Q: What does hybrid DFT (HSE06) give for a Si dangling bond (backed by three N) with added Br near the interface of SiO2 on Si3N4 (2.0 Å into the amorphous Si3N4 from interface 1) (remark: one site in one model; the site was built around H, so may be tight; a lower structure may be missing; not checked against measurements)?
A: The DFT reaction energy of passivation against Br2 molecules, E_F at mid-gap in amorphous Si3N4 (negative values exothermic) is -2.45 eV and the passivation energy relative to HBr less 1/2 H2, E_F at midgap of amorphous Si3N4 (negative if exothermic) is -1.90 eV.